First-principles data

Task: estimate the r²SCAN ΔSCF on r²SCAN+rVV10 geometries result for a surface Co atom (bonded to 9 Co, and to Si of the adsorbate; level with the adsorbate-free surface's top heavy atom) beside the adsorbed product of the step SiH3(NiPr2) → SiH3* + NiPr2* on Co(0001) (clean surface) (coverage 1.19 × 10¹⁴ cm⁻²) (remark: its lab check passed, but had no case like this; its calibration, in a metal, may not carry over; the product may have lower forms; about the mean of a spin-split line).
Answer: core-level Co 2p3/2 binding energy (from the Fermi level, calibrated to one measured line) 778.39 eV

Task: estimate the r²SCAN ΔSCF on r²SCAN+rVV10 geometries result for a surface Co atom (bonded to 7 Si, and to Si of the adsorbate; 0.5 Å below the adsorbate-free surface's top heavy atom) beside intact adsorbed SiH3 on clean Si-Co-Si trilayer-terminated CoSi2(111) (coverage 0.91 × 10¹⁴ cm⁻²) (remark: its lab check passed, but had no case like this; its calibration, in a metal, may not carry over).
Answer: core-level Co 2p3/2 binding energy (from the Fermi level, calibrated to one measured line) 778.72 eV

Q: What does PBEsol ΔSCF on r²SCAN+rVV10 geometries give for a Co atom (in CoHO2; bonded to O, and to 2 O of the surface) of the adsorbed product of the step O-Co(C5H5)* + H2O2 → O-Co(OOH)* + CpH (earlier: CoCp2 binds at O-H and loses Cp as CpH) on (101) surface of α-cristobalite SiO2 with a single-silanol density of 4.9 nm⁻² (coverage 0.61 × 10¹⁴ cm⁻²) (remark: its lab check passed, but had no case like this; its calibration, in a metal, may not carry over; the product may have lower forms; less sure, as electrons probably drifted into a level that the hole pulls down; about the mean of a spin-split line; functionals disagree widely; less sure for a transition metal in a compound)?
A: The core-level Co 2p3/2 binding energy (from the vacuum level of the adsorbate-free surface, calibrated to one measured line) is 786.29 eV.